First-principles data

* BaMgZnAs2 (space group P42/mmc): DFT (r2SCAN) net magnetic moment μ 0.00 μB per atom